At the N12 level, the (110) facet of ZrNi5Al4 (P4/mmm) (8.2 Å thick) (remark: doubtful: it includes the strain energy of another functional's geometry) shows an E_surf of 1.91 J m⁻². At the DFT-PBEsol level, the (10-11) facet of Ni2AuSn4 (R-3m) (10.9 Å thick) shows an E_surf of 0.88 J m⁻². According to HSE12, the (100) facet of Rb2TlBr3 (Immm) (9.5 Å thick) (remark: doubtful: it includes the strain energy of another functional's geometry) has an E_surf of 0.17 J m⁻². According to MEAM (force field), the (100) facet of Pt8Al (I4/mmm) (12.4 Å thick) has an E_surf of 2.29 J m⁻². At the PET-OMat-S (machine-learned potential) level, the (11-20) facet of Ti3NiS6 (R-3) (8.6 Å thick) shows an E_surf of 0.52 J m⁻². According to DFT (r2SCAN), the (100) facet of NaPSe3 (P-1) (5.9 Å thick) has an E_surf of 0.13 J m⁻². At the DFT (r2SCAN) level, the (101) facet of Sc3Ru2Pt (P4/mmm) (12.2 Å thick) shows an E_surf of 2.18 J m⁻². According to DFT-PBEsol, the (100) facet of AgCu (P4/nmm) (5.7 Å thick) has an E_surf of 1.44 J m⁻². According to r2SCAN+D4, the (100) facet of Ag2InBS4 (I-4) (8.3 Å thick) has an E_surf of 0.83 J m⁻². At the PET-OMat-S (machine-learned potential) level, the (11-20) facet of Ta2MoCrN4 (P-6m2) (7.1 Å thick) shows an E_surf of 2.06 J m⁻². According to hybrid DFT (HSE06), the (010) facet of PbSn5Te6 (C2/m) (20.1 Å thick) (remark: doubtful: it includes the strain energy of another functional's geometry) has an E_surf of 0.29 J m⁻². At the r2SCAN+SOC level, the (100) facet of YScTe (P4/nmm) (10.5 Å thick) (remark: doubtful: it includes the strain energy of another functional's geometry) shows an E_surf of 0.90 J m⁻². At the optB88-vdW level, the (110) facet of HfIrSn (F-43m) (8.9 Å thick) (remark: doubtful: it includes the strain energy of another functional's geometry) shows an E_surf of 1.74 J m⁻². At the HISS+SOC level, the (110) facet of Y2SbTe (P4/mmm) (15.3 Å thick) (remark: doubtful: it includes the strain energy of another functional's geometry) shows an E_surf of 0.51 J m⁻². At the WC level, the (10-11) facet of Zr2C (R-3m) (11.3 Å thick) (remark: doubtful: it includes the strain energy of another functional's geometry) shows an E_surf of 2.34 J m⁻². According to r2SCAN+D3(BJ), the (110) surface of Sr3Al2Ge4 (C2/m) (3.9 Å film) has an E_surf of 0.94 J m⁻². At the SCAN level, the (11-20) surface of AlGeP (P3m1) (9.8 Å film) (remark: doubtful: it includes the strain energy of another functional's geometry) shows an E_surf of 1.10 J m⁻². At the DFT (r2SCAN) level, the (10-10) surface of Fe4Co (P-3m1) (6.3 Å film) (remark: doubtful) shows an E_surf of -0.11 J m⁻². At the DFT (LDA) level, the (11-20) facet of Ga3B2P3Sb2 (R3m) (5.6 Å thick) (remark: doubtful: it includes the strain energy of another functional's geometry) shows an E_surf of 0.71 J m⁻². At the DFT-PBEsol level, the (10-11) facet of alpha-quartz GeO2 (P3121) (3.4 Å thick) shows an E_surf of 1.11 J m⁻². At the DFT-PBEsol level, the (100) facet of Rb2NiH4 (I4/mmm) (11.7 Å thick) shows an E_surf of 0.23 J m⁻². According to DFT (r2SCAN), the (11-20) facet of Sc2NS (P63/mmc) (5.0 Å thick) has an E_surf of 1.77 J m⁻². According to PET-OMAD-S (machine-learned potential), the (010) surface of HfTa2C2 (Immm) (8.6 Å film) has an E_surf of 2.38 J m⁻². At the hybrid DFT (HSE06) level, the (110) facet of CaLaCuTe3 (P21/m) (7.7 Å thick) shows an E_surf of 0.41 J m⁻².